DFT results

ZnGaSnAs3 in No. 44, Ge_Ga defect by a hydrogen-like model (on r²SCAN+rVV10's band mass) (remark: a hydrogen-like estimate) => Ge donor ionization energy 0.00 eV, deepest defect level measured from the nearest band edge 0.00 eV